Computed values

| compound | space group | system | theory | remark | surface energy [J/m²] | observed |
|---|---|---|---|---|---|---|
| monoclinic Al1 Co2 Cu1(001) surface | No. 15 | 4.1 Å thick | r2SCAN meta-GGA | doubtful: it includes the strain energy of another functional's geometry | 1.63 | - |
| trigonal As1 In3 Sb2(101̄0) surface | No. 164 | 10.6 Å thick | DFT (PBEsol) | - | 0.57 | - |
| rock-salt tin(II) telluride(001) surface | No. 225 | 6.3 Å thick | DFT (PBEsol) | - | 0.21 | - |
| rhombohedral Ga1 Pt1 Sr1 Zn1(112̄0) surface | No. 160 | 10.9 Å thick | PET-OMat-S (machine-learned potential) | - | 0.73 | - |
| scandium aluminate perovskite(001) surface | - | 9.9 Å thick | DFT (PBEsol) | doubtful: it includes the strain energy of another functional's geometry | 1.86 | - |
| CrTiHfN3 | I4mm | (110) surface, 4.3 Å film | DFT (PBEsol) | - | 1.41 | - |
| trigonal C1 Nb1 Ti1(112̄0) surface | No. 156 | 6.2 Å thick | SevenNet-l3i5 (machine-learned potential) | - | 2.44 | - |
| cubic Ag2 Cd1 Li1(110) surface | No. 225 | 4.7 Å thick | DFT (PBE) | - | 0.64 | - |
| monoclinic Al4 As3 F3(010) surface | No. 8 | 5.9 Å thick | DFT (PBE) | - | 0.48 | - |
| monoclinic hafnium titanate(001) surface | No. 4 | 15.1 Å thick | DFT-LDA | doubtful: it includes the strain energy of another functional's geometry | 2.77 | - |
| ZrTaC2 | P4/mmm | (110) surface, 4.6 Å film | DFT (PBE) | doubtful: it includes the strain energy of another functional's geometry | 1.68 | - |
| orthorhombic As1 Nb2 P1(010) surface | No. 44 | 5.1 Å thick | DFT (PBE) | doubtful: it includes the strain energy of another functional's geometry | 2.46 | - |
| tetragonal Cu1 Hg1 Zr4(101) surface | No. 123 | 9.3 Å thick | DFT (PBE) | - | 1.67 | - |
| orthorhombic nickel germanide(100) surface | No. 62 | 8.0 Å thick | PET-MAD-S 1.6 (machine-learned potential) | - | 1.89 | - |
| monoclinic Co1 Ge1 Ir1 Si1(001) surface | No. 4 | 4.7 Å thick | DFT (PBEsol) | - | 1.45 | - |
| Ge2Sb2Te5 | Cm | (010) surface, 12.2 Å film | PET-MAD-S 1.6 (machine-learned potential) | - | 0.09 | - |
| hexagonal Al1 O6 Sc1 Y2(112̄0) surface | No. 187 | 5.3 Å thick | LAK | doubtful: it includes the strain energy of another functional's geometry | 1.34 | - |
| hexagonal Na3Bi | P63/mmc | (10-10) surface, 9.4 Å film | PET-OMAD-S (machine-learned potential) | - | 0.57 | - |
| tetragonal Al2 Cu1 Rh1(110) surface | No. 123 | 4.2 Å thick | DFT (PBE) | doubtful: it includes the strain energy of another functional's geometry | 1.38 | - |
| rhombohedral Cd1 Mn1 S1 Se1(112̄0) surface | No. 160 | 3.8 Å thick | DFT (PBEsol) | not the ground state | 0.34 | - |
| orthorhombic manganese phosphide(100) surface | No. 62 | 7.8 Å thick | PET-OMat-S (machine-learned potential) | - | 2.29 | - |
| CoNiSi2 | P21 | (100) surface, 8.8 Å film | MACE-MPA-0 (machine-learned potential) | - | 1.99 | - |
| bcc molybdenum(110) surface | - | 20.1 Å thick | CHGNet 0.3.0 (machine-learned potential) | - | 1.93 | Mo (Im-3m): mean surface energy 1.96 J/m² (solid-vapor, at the melting point) |
| trigonal Cu5 Zn1(101̄0) surface | No. 164 | 8.8 Å thick | DFT (PBEsol) | - | 1.61 | - |